Computed values

Si(001)-(2×1)-H surface with SB steps (rebonded), reaction GeH2(g) + H* → GeH3* (insertion in a surface bond) at a surface Si atom that is rebonded to a step, surface cell area 4.73 nm²
functional: transition-state theory on rev-vdW-DF2//r²SCAN+rVV10
remark: not checked against measurements
log10 of the surface reaction rate constant in s⁻¹, starting from the adsorbed state, at 400 °C: 10.6
log10 of the surface reaction rate constant in s⁻¹, starting from the adsorbed state, at 600 °C: 11.1
log10 of the surface reaction rate constant in s⁻¹, starting from the adsorbed state, at 800 °C: 11.4
log10 of the surface reaction rate constant in s⁻¹, starting from the adsorbed state, at 1000 °C: 11.7